Task: estimate the r²SCAN result for Mg2GeSi2O8 (C2/m).
Answer: me* 0.43 m₀

Q: What does mBJ give for orthorhombic CsKPtTe2 (No. 44) (remark: doubtful)?
A: The me* is 0.62 m₀.